bare wurtzite ZnO(10-10) surface, surface Zn atom (bonded to 3 O, and to Cl of the adsorbate; 0.1 Å above the adsorbate-free surface's top heavy atom; one of 4 alike) beside the adsorbed product of the step HfCl3* → HfCl2* + Cl* (earlier: HfCl4 dissociates at its bond to Cl), adsorbed at a surface density of 0.75 × 10¹⁴ per cm² by r2SCAN ΔSCF on r2SCAN+rVV10 geometries (remark: its lab check passed, but had no case like this; the product may have lower forms) => Zn 2p3/2 relative binding energy (substrate line set to zero) 0.66 eV, Zn 2p3/2 XPS shift due to initial-state effects, measured from the substrate's own peak 0.55 eV, relaxation contribution to the Zn 2p3/2 chemical shift with respect to the substrate peak 0.11 eV
bare amorphous InGaZnO4, surface Zn atom (bonded to 3 O, and to Cl of the adsorbate; 1.7 Å below the adsorbate-free surface's top heavy atom) beside intact adsorbed MoO2Cl2, coverage 0.86 per nm² by r2SCAN ΔSCF on r2SCAN+rVV10 geometries (remark: its lab check passed, but had no case like this; one small patch, and a learned potential made the glass; partly dissociated, with a bond stretched by over 18%; at best metastable, as a reacted form is lower) => Zn 2p3/2 relative binding energy (substrate line set to zero) 0.63 eV, Zn 2p3/2 XPS shift due to initial-state effects, measured from the substrate's own peak 0.61 eV, relaxation contribution to the Zn 2p3/2 chemical shift with respect to the substrate peak 0.02 eV